First-principles data

Calculations on SnCu2Sr2Ge3 (space group Amm2) with HISS yield a density of states within about 0.2 eV of the Fermi energy of 0.271 states/eV per atom.
Calculations on Al6Se5S (space group P3m1) ((0001) plane strained biaxially by +3%) with HSE06+D3 yield a lattice constant a of 3.814 Å, a c lattice constant of 24.52 Å, a density ρ of 3.165 g/cc, an average distance from each atom to its closest neighbor of 2.450 Å, a minimum first-shell distance around Se of 2.463 Å and a longest Se bond length in the first coordination shell of 2.463 Å.